Computed values

compound	space group	method	S-wave velocity of the polycrystalline material [km s⁻¹]	elastic Debye temperature θD [K]
B2Si2Ge2AsP	P-4	PET-OMat-S (machine-learned potential)	4.340	557.0
La3Pt4Ga4	Immm	PBEsol	1.694	207.3